First-principles data

orthorhombic As4 K2 Zn5 (Cmcm, no. 63) was studied in r2SCAN, where its energy of formation equals -0.4 eV/atom.

Within r2SCAN, rhombohedral Pa1 Ru3 Sc3 (R3m, no. 160) is found to have a shear modulus of 51 GPa and a Young's modulus of 136 GPa.

Within r2SCAN, Pb2SiO6 (Ibam) is found to have an energy of formation of -1.4 eV/atom.

The (113) surface of Y4UPd15 (P4/mmm) was studied in r2SCAN, where its work function equals 3.9 eV.